DFT results

KCdP in P-6m2
functional: PET-OMat-S (machine-learned potential)
remark: without LO-TO splitting
maximum zone-center phonon frequency (no LO-TO splitting): 260 cm-1

gallium antimonate in C2/m, no. 12
functional: PBEsol
remark: without LO-TO splitting
maximum zone-center phonon frequency (no LO-TO splitting): 892 cm-1

GaInB2P3Sb in Cm, no. 8
functional: r2SCAN
near-Fermi-level density of states (DOS, window half-width ≈ 0.2 eV): 0.102 states/eV per atom

Zn4RhSc in F-43m, no. 216, -1.2% [001] uniaxial strain
functional: LDA
calculated lowest direct bandgap: 0.574 eV

ZnAlInTiO6 in R3
functional: PBEsol
V/N: 10.5 Å^3/atom

SnMn2S4 in Cmmm, no. 65, strained +2.25% in shear between [010] and [100]
functional: PBEsol
net spin moment: 0.00 μB per atom

Cd3MgS3Te in Pmn2_1, no. 31
functional: PBEsol
elastic Debye temperature θD: 208.7 K

Al4NAs3 in Amm2, no. 38, +1% equibiaxial strain in (001)
functional: mBEEF
V/N: 19.3 Å^3/atom